Simulation summary

MnFeCo2 [P4mm, No. 99], (110) face, 5.1 Å thick layer
functional: PBEsol
net spin moment: 2.35 μ_B/atom

GeSi2N4 [Pm], In substituting for Ge (site 1 of 2), 1 in 4
functional: PBE
remark: doubtful
substitution energy E_sub: 3.29 eV

GaBAl2As2Sb2 [Cm, No. 8]
functional: r²SCAN
effective mass of electrons: 0.08 m₀

H2CuSO5 [P-1, No. 2], N-on-O substitution (site 2 of 5), dopant: N, 10%
functional: PBE+U+D3(BJ)
remark: doubtful
total spin magnetic moment of the cell: 1 Bohr magnetons
maximum atom-resolved spin moment: 0.745 Bohr magnetons

RuNiGe2 [P2_1, No. 4]
functional: PBE
enthalpy of formation: -0.22 eV per atom

WMoS4 [Pm], sheet, 1 layer
functional: HSE06@PBE
electron affinity: 3.62 eV

Mn3Sn [P63/mmc], (0001) surface, 6.4 Å film
functional: PBEsol
work function Φ: 4.54 eV

BaPbSr2Ti4O12 [P4/mmm, No. 123]
functional: AM05
remark: doubtful
effective mass of electrons: 0.58 m₀

W2S3Se [Cm, No. 8], nanosheet, 2L
functional: rev-vdW-DF2
remark: doubtful
ionization potential (IP): 5.06 eV

SnGe2SeTe2 [P3m1, No. 156]
functional: rSCAN
reciprocal of the direction-averaged inverse hole effective mass: 0.051 m₀

MgZn2Te3 [Cm, No. 8], neutral Mg monovacancy (site 1 of 2), 36-atom simulation cell
functional: PBEsol
theoretical max. energy gap near E_F: 1.214 eV
theoretical HOMO-LUMO energy gap ΔE_HL: 0.000 eV

Hg2ZnTeS2 [Imm2, No. 44], (100) face, 6.4 Å thick layer
functional: r²SCAN
electron affinity: 4.24 eV

palladium diantimonide [C2/c, No. 15], (001) face, 9.0 Å thick layer
functional: HSE03
work function Φ: 4.64 eV

NaLi2H3 [P-3m1, No. 164]
functional: PW91
theoretical max. energy gap near E_F: 3.885 eV
theoretical HOMO-LUMO energy gap ΔE_HL: 3.885 eV

ScTaB2 [Pmn2_1, No. 31], (110) face, 8.4 Å thick layer
functional: PBEsol
specific surface energy: 2.88 J m⁻²

TaVC2 [R-3m, No. 166]
functional: r²SCAN
theoretical energy band gap: 0.00 eV

1T-chromium ditelluride [P-3m1, No. 164], nanosheet, 5L
functional: rev-vdW-DF2
net spin moment: 0.81 μ_B/atom

Ruddlesden-Popper barium orthostannate, (001) face, 19.9 Å thick layer
functional: PBEsol
specific surface energy: 0.52 J m⁻²

rocksalt niobium carbide [Fm-3m, No. 225], (001) face, 8.9 Å thick layer
functional: PBEsol
specific surface energy: 1.70 J m⁻²
measured: NbC (Fm-3m): mean surface energy 2.35 J/m²

SnGeS4 [I4_1/a, No. 88], Sb-on-Ge substitution, 1 out of 10
functional: PBE+D3(BJ)
lattice parameter a: 5.156 angstrom
c-axis length: 21.71 angstrom
average nearest-neighbor distance at the 4-coordinate dopant site: 2.513 angstrom
change in average atomic volume: 1.034 %

Fe3Ni2 [C2/m, No. 12], (100) face, 5.7 Å thick layer
functional: PBEsol
density of electronic states g(E) within roughly 0.2 eV on either side of the Fermi level: 1.118 states/eV per atom
DOS spin polarization near E_F: -58.59 %
maximum atom-resolved spin moment: 2.622 Bohr magnetons

B20 CoSi [P213], (001) surface, 6.6 Å film
functional: revPBE
remark: doubtful: it includes the strain energy of another functional's geometry
specific surface energy: 1.73 J m⁻²

W2MoGeSi5 [Cm, No. 8], (010) face, 6.8 Å thick layer
functional: PBEsol
specific surface energy: 2.40 J m⁻²

Ti3Cr3S [Cm, No. 8], (010) face, 7.6 Å thick layer
functional: PBE
remark: doubtful
work function Φ: 2.82 eV